Simulation summary

formula & system & method & remark & thickness-mode electromechanical coupling coefficient kt² [%] \\
\hline
wurtzite AlN with Zn on 12.5% of the cation sites and Sn on 12.5% of the cation sites & stress-free, one quasi-random Al36Zn6Sn6N48 cell & r²SCAN & the same calculation in r2SCAN+rVV10 missed its lab check & 5.7 \\
wurtzite GaN with 16.7% Lu on the cation sublattice & (0001) film, +1% epitaxial strain, one Ga$_{40}$Lu$_{8}$N$_{48}$ SQS supercell & r²SCAN & not checked against measurements & 6.3 \\
indium- and yttrium-codoped wurtzite AlN, with 8.33% and 8.33% of cation sites occupied, respectively & fully relaxed Al$_{40}$In$_{4}$Y$_{4}$N$_{48}$ supercell, one special quasi-random structure & PBEsol & the same calculation in r2SCAN+rVV10 missed its lab check & 8.0 \\
magnesium- and hafnium-codoped wurtzite AlN, with 8.33% and 8.33% of cation sites occupied, respectively & (0001) film, -1% epitaxial strain, one Al$_{40}$Mg$_{4}$Hf$_{4}$N$_{48}$ SQS supercell & PBEsol & the same calculation in r2SCAN+rVV10 missed its lab check & 9.2 \\
zinc- and titanium-codoped wurtzite AlN, with 16.7% and 16.7% of cation sites occupied, respectively & (0001) film, -3% epitaxial strain, one Al$_{32}$Zn$_{8}$Ti$_{8}$N$_{48}$ SQS supercell & r2SCAN+rVV10 & this method missed its lab check & 2.0 \\
wurtzite GaN with 33.3% Gd on the cation sublattice & (0001) film, +3% epitaxial strain, one Ga$_{32}$Gd$_{16}$N$_{48}$ SQS supercell & r2SCAN+rVV10 & not checked against measurements & 11.6 \\
wurtzite AlN with Sc on 16.7% of the cation sites & (0001) film at +1% biaxial strain, one quasi-random Al40Sc8N48 cell & r2SCAN+rVV10 & this method missed its lab check & 16.6 \\
wurtzite AlN with 20.8% Sc on the cation sublattice & fully relaxed Al$_{38}$Sc$_{10}$N$_{48}$ supercell, one special quasi-random structure & HSE06 & the same calculation in r2SCAN+rVV10 missed its lab check & 13.8 \\
AlN (wurtzite) & at zero stress & HSE06 & the same calculation in r2SCAN+rVV10 missed its lab check & 7.1 \\
zinc- and tantalum-codoped wurtzite AlN, with 33.3% and 16.7% of cation sites occupied, respectively & fully relaxed Al$_{24}$Zn$_{16}$Ta$_{8}$N$_{48}$ supercell, one special quasi-random structure & r2SCAN+rVV10 & this method missed its lab check; linear only in small strains & 14.9 \\
wurtzite AlN with 8.33% Sc on the cation sublattice & (0001) film, +3% epitaxial strain, one Al$_{44}$Sc$_{4}$N$_{48}$ SQS supercell & PBEsol & the same calculation in r2SCAN+rVV10 missed its lab check & 23.6 \\
wurtzite AlN with 16.7% Y on the cation sublattice & (0001) film, -3% epitaxial strain, one Al$_{40}$Y$_{8}$N$_{48}$ SQS supercell & LDA & the same calculation in r2SCAN+rVV10 missed its lab check & 4.6 \\
wurtzite AlN with Ga on 8.33% of the cation sites and Y on 8.33% of the cation sites & stress-free, one quasi-random Al40Ga4Y4N48 cell & r²SCAN & the same calculation in r2SCAN+rVV10 missed its lab check & 7.0 \\
zinc- and tantalum-codoped wurtzite AlN, with 8.33% and 4.17% of cation sites occupied, respectively & fully relaxed Al$_{42}$Zn$_{4}$Ta$_{2}$N$_{48}$ supercell, one special quasi-random structure & r2SCAN+rVV10 & this method missed its lab check & 7.6 \\
wurtzite GaN with 8.33% In on the cation sublattice & (0001) film, -2% epitaxial strain, one Ga$_{44}$In$_{4}$N$_{48}$ SQS supercell & LDA & not checked against measurements & 1.0 \\
Be-substituted wurtzite GaN, 6.25% on cation sites, with 2.08% of N sites vacant to compensate & fully relaxed Ga$_{45}$Be$_{3}$N$_{47}$ supercell, one special quasi-random structure & r2SCAN+rVV10 & not checked against measurements & 1.7 \\
wurtzite GaN with Ge on 12.5% of the cation sites and compensating vacancies on 4.17% of the cation sites & stress-free, one quasi-random Ga40Ge6N48 cell & LDA & not checked against measurements & 1.9 \\
magnesium- and silicon-codoped wurtzite AlN, with 16.7% and 16.7% of cation sites occupied, respectively & (0001) film, +3% epitaxial strain, one Al$_{32}$Mg$_{8}$Si$_{8}$N$_{48}$ SQS supercell & PBEsol & the same calculation in r2SCAN+rVV10 missed its lab check & 17.5 \\
La-doped wurtzite ZnO with La on 12.5% of cation sites and charge-compensating vacancies on 6.25% of cation sites & fully relaxed Zn$_{39}$La$_{6}$O$_{48}$ supercell, one special quasi-random structure & HSE06 & not checked against measurements & 6.6 \\
Ca-substituted wurtzite AlN, 12.5% on cation sites, with 4.17% of N sites vacant to compensate & fully relaxed Al$_{42}$Ca$_{6}$N$_{46}$ supercell, one special quasi-random structure & r²SCAN & the same calculation in r2SCAN+rVV10 missed its lab check & 8.9 \\
wurtzite ZnO with 8.33% Mg on the cation sublattice & fully relaxed Zn$_{44}$Mg$_{4}$O$_{48}$ supercell, one special quasi-random structure & HSE06 & not checked against measurements & 7.9 \\
wurtzite Al0.67Sc0.33N with Mg on 6.25% of the cation sites and compensating vacancies on 2.08% of the N sites & stress-free, one quasi-random Al29Sc16Mg3N47 cell & r²SCAN & the same calculation in r2SCAN+rVV10 missed its lab check & 23.1 \\
B4 ZnO with 4.17% S occupancy of the anion site & fully relaxed Zn$_{48}$O$_{46}$S$_{2}$ supercell & PBEsol & not checked against measurements & 6.7 \\
wurtzite AlN with 33.3% Y on the cation sublattice & (0001) film, 0% epitaxial strain, one Al$_{32}$Y$_{16}$N$_{48}$ SQS supercell & r²SCAN & the same calculation in r2SCAN+rVV10 missed its lab check & 13.0 \\
wurtzite Al$_{0.83}$Sc$_{0.17}$N with 16.7% Lu on the cation sublattice & fully relaxed Al$_{32}$Sc$_{8}$Lu$_{8}$N$_{48}$ supercell, one special quasi-random structure & PBEsol & the same calculation in r2SCAN+rVV10 missed its lab check & 19.6 \\
wurtzite-type AlN with scandium on 41.7% of the cation sites, filling adjoining basal planes sequentially & fully relaxed Al$_{28}$Sc$_{20}$N$_{48}$ supercell & r²SCAN & the same calculation in r2SCAN+rVV10 missed its lab check & 10.0 \\
zinc- and titanium-codoped wurtzite GaN, with 8.33% and 8.33% of cation sites occupied, respectively & fully relaxed Ga$_{40}$Zn$_{4}$Ti$_{4}$N$_{48}$ supercell, one special quasi-random structure & HSE06 & not checked against measurements & 1.9 \\
wurtzite GaN with 16.7% B on the cation sublattice & (0001) film, -3% epitaxial strain, one Ga$_{40}$B$_{8}$N$_{48}$ SQS supercell & PBEsol & not checked against measurements & 0.1 \\
zinc- and silicon-codoped wurtzite Al$_{0.75}$Sc$_{0.25}$N, with 2.08% and 2.08% of cation sites occupied, respectively & fully relaxed Al$_{34}$Sc$_{12}$SiZnN$_{48}$ supercell, one special quasi-random structure & r2SCAN+rVV10 & this method missed its lab check & 14.5 \\
wurtzite AlN with La on 25% of the cation sites & stress-free, one quasi-random Al36La12N48 cell & PBEsol & the same calculation in r2SCAN+rVV10 missed its lab check & 4.0 \\
wurtzite GaN with 33.3% Y on the cation sublattice & (0001) film, -2% epitaxial strain, one Ga$_{32}$Y$_{16}$N$_{48}$ SQS supercell & PBEsol & not checked against measurements & 5.5 \\
wurtzite ZnO with Li on 16.7% of the cation sites and Y on 16.7% of the cation sites & stress-free, one quasi-random Zn32Li8Y8O48 cell & PBEsol & not checked against measurements & 12.2 \\